1. the gas-phase dissociative ionization e⁻ + n-C4F9 → C2F5⁺ + C2F4 + 2 e⁻, parent molecule: nonafluorobutyl radical: ωB97M-V//ωB97X-D3(BJ) (remark: not checked against measurements) thermochemical threshold Eth(0 K) 10.71 eV
2. the gas-phase dissociative electron attachment e⁻ + IrHCl2 → IrHCl + Cl⁻: B2GP-PLYP-D3(BJ)//ωB97X-D3(BJ) (remark: not checked against measurements) thermochemical threshold Eth(0 K) 0.26 eV